When sulfur replacing nitrogen complexed with boron replacing gallium in hexagonal GaN (charge +1) is calculated with r2SCAN meta-GGA (remark: such values missed their lab check), the initial-state N 1s binding-energy shift from the perfect crystal (mean over 3 atoms 2.1 Å from the defect's centre) is 0.70 eV.
We ran r2SCAN meta-GGA on a nitrogen monovacancy complexed with magnesium replacing boron in c-BN (charge -2) (remark: such values missed their lab check; the ground state's spin is unsure) and found that its initial-state N 1s binding-energy shift from the perfect crystal (mean over 2 atoms 2.3 Å from the defect's centre, the lower in value of 2 sorts there) is -2.88 eV, its initial-state N 1s binding-energy shift from the perfect crystal (one atom 2.3 Å from the defect's centre, the higher in value of 2 sorts there) is -2.72 eV, its initial-state N 1s binding-energy shift from the perfect crystal (one atom 2.6 Å from the defect's centre, the lower in value of 2 sorts there) is -2.46 eV, its initial-state N 1s binding-energy shift from the perfect crystal (mean over 2 atoms 2.6 Å from the defect's centre, the higher in value of 2 sorts there) is -0.90 eV, its initial-state N 1s binding-energy shift from the perfect crystal (one atom 2.7 Å from the defect's centre) is -2.52 eV and its initial-state N 1s binding-energy shift from the perfect crystal (one atom 3.0 Å from the defect's centre) is -1.01 eV.